Calculated properties

Crystal & Symmetry & System & Functional & Remark & Substitution energy [eV] \\
\hline
NaBeAs & P63/mmc & Pb substituting for Na, 1 in 8 & rev-vdW-DF2 & doubtful: it includes the strain energy of another functional's geometry & 1.82 \\
A15 Nb$_{3}$Pt & - & Nb-site Pd, sublattice concentration 1/24 & rMS-RPBEl & doubtful: it includes the strain energy of another functional's geometry & -0.16 \\
In2AlPSb2 & Cm & Ga substituting for Al (next to 2 P and 2 Sb), 1 in 6 & DFT (LDA) & doubtful: it includes the strain energy of another functional's geometry & 0.31 \\
Nb3S4 & P63/m & Al substituting for Nb, 1 in 12 & r2SCAN+rVV10 & - & 1.21 \\
Y$_{2}$VIr$_{3}$ & #166 & vanadium-site Mo, sublattice concentration 1/4 & DFT-PBEsol & - & 0.61 \\
Sc$_{3}$InS$_{6}$ & #146 & S-site Se (site 2 of 2), sublattice concentration 1/24 & r2SCAN+D3(BJ) & doubtful: it includes the strain energy of another functional's geometry & 0.53 \\
Ba$_{2}$Pt$_{6}$GeAs & #166 & As-site Pb, sublattice concentration 1/4 & PET-OMAD-S (machine-learned potential) & - & 2.39 \\
rock-salt ZnO & - & Zn-site Rh, sublattice concentration 1/16 & vdW-DF-cx & doubtful: it includes the strain energy of another functional's geometry & 3.31 \\
La$_{8}$GeP$_{3}$Te$_{4}$ & #166 & Te-site I (site 1 of 2), sublattice concentration 1/8 & r2SCAN-L & doubtful: it includes the strain energy of another functional's geometry & 0.73 \\
Sn$_{3}$SeTe$_{2}$ & #164 & Se-site P, sublattice concentration 1/4 & DFT (r2SCAN) & doubtful & 0.99 \\
orthorhombic CaZrO$_{3}$ & - & Ca-site Er, sublattice concentration 1/8 & DFT-PBEsol & - & 0.09 \\
ferroelectric LiNbO$_{3}$ & - & Nb-site Ir, sublattice concentration 1/8 & hybrid DFT (HSE06) & doubtful: it includes the strain energy of another functional's geometry & 8.76 \\
chalcopyrite CdSiAs2 & I-42d & Zr substituting for Cd, 1 in 8 & DFT-PBEsol & - & 0.76 \\
triclinic Pb6 S1 Se1 Te4 & P1, No. 1 & Pb-site Al (next to 2 S and 4 Te), on 1 of 18 sublattice sites & BLYP & doubtful: it includes the strain energy of another functional's geometry & -0.13 \\
NbNiAl2 & P4/mmm & Cd substituting for Al, 1 in 16 & DFT-PBEsol & - & 1.33 \\
Nb3Ru & Pm-3n & Ta substituting for Nb, 1 in 24 & TM & doubtful: it includes the strain energy of another functional's geometry & -0.08 \\
Ti$_{2}$Sn & #194 & Sn-site Co, sublattice concentration 1/12 & DFT (r2SCAN) & doubtful & 1.02 \\
ScAg$_{2}$ZnF$_{7}$ & #44 & Zn-site Cd, sublattice concentration 1/4 & hybrid DFT (HSE06) & doubtful: it includes the strain energy of another functional's geometry & 0.82 \\
Nb$_{2}$C & #164 & Nb-site Ag, sublattice concentration 1/18 & hybrid DFT (HSE06) & - & 3.46 \\
M-type GdTaO$_{4}$ & #15 & Ta-site Pb, sublattice concentration 1/4 & DFT-PBEsol & - & 9.26 \\
TiMo$_{4}$ & #166 & Ti-site Ta, sublattice concentration 1/7 & DFT-PBEsol & - & 0.17 \\
Heusler Co$_{2}$MnGa & #225 & Co-site Cr, sublattice concentration 1/16 & DFT-PBEsol & doubtful & 0.44 \\
hexagonal Sb$_{2}$Te & #164 & Sb-site Cd (site 3 of 3), sublattice concentration 1/24 & rVV10 & - & 0.65 \\
L12 PtNi$_{3}$ & #221 & Pt-site Ir, sublattice concentration 1/8 & r2SCAN+rVV10 & doubtful: the cells may be in different spin or electronic states, so their differences needn't come from the stated change & 0.44 \\